gaseous LaBr2⁺, singlet, cation of: lanthanum dibromide; ωB97X-D3(BJ); central atom–ligand distance d(La–Br) 2.618 Å; Br–La–Br valence angle 108 deg